According to PBEsol, the (001) facet of orthorhombic ordered Ga<sub>0.2</sub>Al<sub>0.8</sub>N (Immm) (14.4 Å film) has a surface energy γ of 3.30 J/m^2.
According to PBEsol, the (11-20) facet of hexagonal Ba<sub>2</sub>AuCuAs<sub>2</sub> (P-6m2) (8.8 Å film) has a surface energy γ of 0.73 J/m^2.